Crystal  Space group  Method  Result
Cs3Re4O4(PO4)3  P-43m  r2SCAN meta-GGA  field gradient Vzz (Cs) 15.5 ×10²¹ V/m²; field gradient's asymmetry (Cs) 0.06; quadrupole coupling size (Cs) 1.29 MHz; highest NQR line (Cs) 0.275 MHz; field gradient Vzz (Re) 10.6 ×10²¹ V/m²; field gradient's asymmetry (Re) 0.27
RbFe2AuCl8  P-1  HSE06 hybrid DFT  sizes of the largest moments within atomic spheres (Fe) 3.91 μB; sizes of the largest moments within atomic spheres (Cl) 0.16 μB